First-principles data

| Crystal | Case | Functional | Remark | Integral reaction energy at this coverage, averaged from zero coverage [eV] | Mean reaction energy between 0.9 nm⁻² and this coverage [eV] |
|---|---|---|---|---|---|
| H-passivated Si(111) (one H per top Si atom) in which 2.6 H/nm² have been swapped for F | reaction H(surface) + HF(g) → F(surface) + H2(g), periodic surface cell, 1.15 nm² in area | RPBE//r2SCAN+rVV10 | r2SCAN+rVV10 missed its lab check on metals | -0.84 | -0.83 |